{"compound": "aqueous Si–N hydrolysis of the SiF3-NHSi(NH2)3 cluster model of SiN_x with water as the attacking species", "system": "3 additional explicit water molecules, pure water, associative mechanism", "method": "ωB97M-V/SMD//B3LYP-D4", "remark": "this method missed its lab check", "electronic energy of the fourth transition state relative to the separated reactants (Si-N breaks and H transfer) [kJ/mol]": -49.3, "electronic energy of the product complex relative to the isolated reactants [kJ mol⁻¹]": -125.3}
{"compound": "corundum-type Ga2O3", "system": "substitutional La on the Ga site (La_Ga)", "method": "DD-RSH-CAM", "remark": "a further charge may be stable", "highest stable defect charge state [e]": 1}
{"compound": "the reaction SiHCl3* → SiHCl2* + Cl* on Ru/Si-terminated CsCl-type RuSi(110) precovered with 3.1 PF3 per nm²", "system": "0.97 nm² cell", "method": "harmonic transition-state theory on optB88-vdW//rev-vdW-DF2", "remark": "the same calculation in rev-vdW-DF2 missed its lab check on clean surfaces' barriers; the path may rise further; only an estimate, as no saddle converged", "log10 of the rate constant of the forward reaction in s⁻¹ at 200 °C": 5.6, "log10 of the rate constant of the forward reaction in s⁻¹ at 300 °C": 6.6, "log10 of the rate constant of the forward reaction in s⁻¹ at 400 °C": 7.3, "log10 of the reverse rate constant in s⁻¹ at 300 °C, per site at unit coverages": 2.6, "log10 of the reactive uptake coefficient at 300 °C, excluding site blocking by the layer": -4.3}
{"compound": "interstitial H near the interface of Al2O3 on cation-terminated In0.5Ga0.5As(001)", "system": "0.1 Å into the amorphous Al2O3 from interface 1, the upper cation-terminated (001) face of In0.5Ga0.5As against Al2O3, bonded to 1 O at charge +1, bonded to 1 O at charge -1, Fermi level at the VBM of In0.5Ga0.5As, against H2 molecules", "method": "r2SCAN", "remark": "one site in one model; its depth differs with its charge; not checked against measurements", "E_f (q = +1) [eV]": -0.41}